* (201̄)-oriented monoclinic La₁₆ReO₁₆Se₃S₈ surface (Cm): r2SCAN (remark: may be polar) surface energy 0.74 J/m2